Q: What does r2SCAN give for the P-Ti pair (P_Si–Ti_Si) in 4H-silicon carbide (4H polytype, charge 0, C1 symmetry)?
A: The mean distance from P to 2 C neighbours (for the defect's P) is 1.788 Å and the net spin moment is 1 μB.